Simulation summary

C₆H₁₂F₆N₂OSi (P2₁, #4) / r2SCAN+rVV10 / electron effective mass: 6.80 mₑ